First-principles data

aqueous-phase reaction of F⁻ with Si(SiH3)2(OH)-SiH3 (Si cluster model) that breaks the Si-Si bond, 2 added explicit waters, c(etchant) = 1 mol/L, along the associative path / ωB97M-V/C-PCM//B3LYP-D4 (remark: this method missed its lab check) / free energy of the pre-reaction complex with respect to the isolated reactants at 25 °C 3.6 kJ/mol / Gibbs free energy of the first transition state (Si-F bond formation) relative to the separated reactants at 25 °C 29.9 kJ/mol / relative free energy ΔG of the adduct IM1 at 25 °C (separated reactants taken as zero) 16.8 kJ/mol / relative Gibbs energy of TS2 (Si-Si cleavage, 25 °C, separated reactants = 0) 40.0 kJ/mol / relative free energy of the bond-cleaved second intermediate bearing a new group on its center (25 °C, sum of isolated reactants set to zero) 34.9 kJ/mol / relative Gibbs energy of the post-reaction complex (25 °C, separated reactants as zero) -65.5 kJ/mol